First-principles data

r2SCAN+D3(BJ)-ATM run on ordered Mg₀.₅Zn₁.₅Sn₀.₅Si₀.₅O₄ in R3m finished: calculated electronic band gap = 2.33 eV
DFT-LDA run on MnNiAl2 in P4/mmm, (110) surface, 9.9 Å film finished: calculated electronic band gap = 0.00 eV
DFT (PBEsol) run on intermetallic Fe₂PtNi₃ in P4/mmm, (110) face, 7.3 Å slab finished: calculated electronic band gap = 0.00 eV
HSE06@PBE run on B₂AsSb in R3m finished: calculated electronic band gap = 1.24 eV
r2SCAN+rVV10 run on lithium manganese chloride (Li₆MnCl₈) in Fm-3m finished: calculated electronic band gap = 3.42 eV
HSE06 hybrid DFT run on WC-type zirconium monosulfide, (11-20) face, 8.6 Å slab finished: calculated electronic band gap = 0.00 eV; vs experiment: bulk ZrS (NaCl type, Fm-3m): band gap 0 eV (a metal, no gap)
DFT-LDA run on Ti₂N₂O in Cmc2₁, (010) face, 6.0 Å slab finished: calculated electronic band gap = 2.14 eV
DFT (PBEsol) run on Ba₂Si (dibarium silicide) in Fm-3m, (111) face, 18.5 Å slab finished: calculated electronic band gap = 0.15 eV
HSE06@PBE run on MgZnTe2 in P3m1, (11-20) surface, 4.4 Å film finished: calculated electronic band gap = 3.61 eV
DFT-LDA run on GaAl₂N₂As in I-4m2, (100) face, 10.1 Å slab finished: calculated electronic band gap = 0.00 eV
r2SCAN meta-GGA run on LiBeP in P4/nmm finished: calculated electronic band gap = 1.55 eV
HSE06 hybrid DFT run on MoSeTe in P3m1 finished: calculated electronic band gap = 0.43 eV